Q: What does PBE+rVV10L give for Re replacing Mo in tetragonal WMoGeSi₃ (No. 99) (sublattice concentration 1/4) (remark: doubtful: it includes the strain energy of another functional's geometry)?
A: The substitution energy E_sub is 0.61 eV.

Q: What does PBE+D3(BJ) give for a sheet of WMoS4 (Pm) (1 layer)?
A: The E_vac − E_VBM is 5.81 eV.